DFT results

r²SCAN+rVV10 predicts that KNaSeF6 (P312) has a formation energy per atom of -2.36 eV/atom.
DFT (PBE) predicts that ScMnCo2 (Fm-3m) has a formation energy per atom of -0.16 eV/atom.
r2SCAN meta-GGA predicts that TaNbCo4In2 (P4/mmm) has a formation energy per atom of -0.14 eV/atom.
r²SCAN+rVV10 predicts that La2MnVO6 (R-3) has a formation energy per atom of -3.19 eV/atom.
DFT (PBE) gives SmPtSi (P63/mmc) a formation energy per atom of -1.12 eV/atom.
r²SCAN+U predicts that MnP2O5F2 (C2) has a formation energy per atom of -2.53 eV/atom.
r2SCAN meta-GGA predicts that Hf6SiAs2 (P-6) has a formation energy per atom of -0.80 eV/atom.
r2SCAN meta-GGA predicts that V2IrSi (Ama2) has a formation energy per atom of -0.58 eV/atom.